| crystal | space group | case | method | remark | result |
|---|---|---|---|---|---|
| antipolar orthorhombic (Pbca) Hf0.5Zr0.5O2 with Ba on 3.12% of the cation sites and compensating vacancies on 1.56% of the O sites | - | clamped to the polar phase's (111) plane at -1% biaxial strain, in its own lowest orientation, one quasi-random Zr16Hf15BaO63 cell | r2SCAN+rVV10 | - | mean Bader charge of Ba 1.53 e; mean Bader charge of Hf 2.72 e; mean Bader charge of Zr 2.68 e; mean Bader charge of O -1.35 e |
| fluorinated monoclinic HfO2(-111) surface with 18.3 F atoms per nm² | - | one impact of a neutral 50 eV Ar atom, incident along the normal, aimed at a point 0.1 Å from the highest Hf atom, on a line that passes 0.54 Å from F 1.8 Å above the top and 0.10 Å from Hf at the top, slab at 0 K, at the moment of the greatest force on the projectile | r2SCAN+rVV10 on r2SCAN geometries | not checked against measurements; one trajectory, not a mean | potential energy (relative to the slab at rest and the projectile far away) 16.62 eV |
| germanium (Ge) | - | fluorine-nitrogen pair (F_{i}–N_{Ge}), at the measured lattice, charge 0, C1 but nearly Cs symmetry, atom: the defect's N, with 3 Ge as neighbours | r²SCAN | the structure may be metastable in r2SCAN | single-atom (Einstein) wavenumber (stiffest axis, with all other atoms held) 557 cm-1; single-atom (Einstein) wavenumber (middle axis, with all other atoms held) 531 cm-1; single-atom (Einstein) wavenumber (softest axis, with all other atoms held) 340 cm-1 |
| α-quartz SiO2 | P3221 | Al on Si's site next to interstitial H, net spin 1 μB at charge +1 and 0 μB at charge 0 | DD-r2SCAN | such values missed their lab check | emission width at 0 K (electron capture at charge +1) 0.82 eV |
| reactant complex of the gas-phase abstraction Ti(N(CH3)2)2Cl2 + CH3 → Ti(N(CH3)2)2Cl + CH3Cl | - | doublet | ωB97X-D3(BJ) | - | entropy at 298 K and 1 bar relative to the separated reactants -120.9 J/(mol K); Ti-C distance (additional bond between the two reactants) 3.03 Å; Ti-C Mayer bond order (additional bond between the two reactants) 0.18; total Hirshfeld charge on the first reactant's atoms -0.05 e; net spin population on the first reactant's atoms 0.12 |
| amorphous Ga2O3 | - | O atom (bonded to 3 Ga; 3.23 Å from the defect) (the higher in coupling of 2 such) at interstitial H (charge -1; as a hydroxyl; nearest metals Ga at 2.4 Å, Ga at 2.6 Å, Ga at 2.6 Å, Ga at 2.7 Å and Ga at 2.8 Å) | LAK on r2SCAN geometries | such values missed their lab check; a learned potential made the glass; metals trap two of the electrons; includes a lasting rearrangement of the glass | quadrupole coupling C_Q of ¹⁷O 6.29 MHz |
| Ga7AlAs8 | F-43m | Nb on Al's site, an ordered alloy | r2SCAN with HSE06 band edges | such peaks were too low in GaN | emission peak if radiative (electron capture at charge +1) 1.04 eV |
| AlH(CH3)2(ads) on NiAl(110) (Al/Ni-terminated, precovered with Cp at 2.4 × 10¹⁴ cm⁻²) | - | 1.64 nm² cell | optB88-vdW//rev-vdW-DF2 | the same calculation in rev-vdW-DF2 missed its lab check on clean surfaces; the layer rearranges into a higher form than its reference, and a lower one may exist; the search may have missed a lower arrangement of the layer | adsorption energy (negative if bound) -1.74 eV |
| free-standing (011) slab of polar orthorhombic (Pca21) Hf0.5Zr0.5O2 with 8 cation layers | - | polar axis c, Hf and Zr in alternate planes, at -3% biaxial strain, with 1 × (OH⁻ added on the positive face and H⁺ added on the negative face) per 35 Å² cell | one-shot HSE06 on r2SCAN+rVV10 orbitals and geometries | not checked against measurements; it may have no barrier to the lower form; only metastable | surface energy (mean of both faces, relative to the equally strained crystal and free H2O at 0 K) 1.0 J/m2; energy relative to the bulk monoclinic (P21/c) phase without strain and free H2O at 0 K 425.3 meV per cation |
| amorphous Ga-Zn oxide (Ga:Zn = 1:2) | - | O atom (bonded to 1 Ga and 2 Zn; 2.82 Å from the defect) at an O vacancy (charge 0; the missing O was bonded to 1 Ga and 3 Zn; nearest metals Zn at 1.5 Å, Ga at 1.7 Å, Zn at 2.2 Å, Zn at 2.2 Å and Zn at 3.3 Å) | LAK on r2SCAN geometries | such values missed their lab check; a learned potential made the glass | quadrupole coupling C_Q of ¹⁷O 4.66 MHz |
| cubic yttrium oxide | Ia-3 | silicon-calcium pair (Si_{Y}–Ca_{Y}), charge -1, spin 1/2, on the Y site with 6 O at a mean 2.28 Å and the Y site with 6 O at a mean 2.28 Å, about C1 symmetry, nucleus: Y with 6 O at 2.20 to 2.66 Å, with the most spin | r2SCAN on HSE06 geometries | this charge is never the stable one | net spin on the atom (in its Voronoi cell) 0.230 electrons |
| SiO2 with an underlying Si3N4 layer | - | Si atom (bonded to 4 N at 1.65 to 1.80 Å; 2.8 Å from the defect's centre; 3.4 Å into the amorphous Si3N4 from the interface) at interstitial O (charge -2; 3.2 Å into the amorphous Si3N4 from the interface) in a stack | HSE06 ΔSCF | atoms' shifts narrowly missed their lab check; one small model of the interface; not converged with the cell's size; the frozen core made Si's shifts 12% too large in test molecules | core-level Si 2p binding-energy shift (relative to the same atom without the defect) -1.74 eV |
| layered hexagonal phase of AlN containing magnesium at 6.25% and tungsten at 2.08% of the cation sites, constrained to stay flat | - | stress-free, one quasi-random Al44Mg3WN48 cell | r²SCAN | not checked against measurements | energy relative to the wurtzite phase 180.5 meV per formula unit |
| Si-N bond breaking in silicon nitride (modeled by the cluster Si(NH2)F2-N(SiH3)2) by an aqueous F⁻/NH4⁺ etchant | - | 3 further explicit waters, etchant at 1 mol/L, its parts already together, associative path | LC-ωPBE-D3(BJ)/SMD//B3LYP-D4 | this method missed its lab check; probably overstates the barrier, as another protonated group would leave first; counts from a minimum that may not be reached; ωB97M-V's Si-N barriers are far below those from measured etch rates | Gibbs energy barrier at 25 °C (largest rise from the reactants or any minimum reached first, even off the path) 48.7 kJ/mol; log10 of the Eyring rate per bond in s⁻¹ (25 °C, 1 mol/L of preassociated etchant) 4.3 |
| deposition of solid W by W(C6H6)2(g) + 3 N2H4(g) → W(s) + C6H6(g) + 6 HCN(g) + 6 H2(g) | - | - | CCSD(T) with measured sublimation enthalpies | - | reaction enthalpy at 298 K 2.00 eV |
| GaN(0001) with 0.75 ML Cl (three per four top-layer Ga atoms) | - | recoil ejection of GaCl from the surface, kick along the outward normal to the group GaCl as a whole with ligands that it shared with its neighbours, which has 3 Ga-N, 1 Ga-Cl and 1 Cl-Ga bonds to the surface and whose Ga lies 2.12 Å below the highest atom, 1.05 nm² cell at 0 K | r2SCAN+rVV10 on r2SCAN geometries | not checked against measurements | frozen-atom removal energy (to take neutral GaCl far away with every atom frozen) 8.11 eV |